compound	space group	functional	effective mass of electrons [m₀]
Al$_6$N$_5$As	P31m	r²SCAN	0.29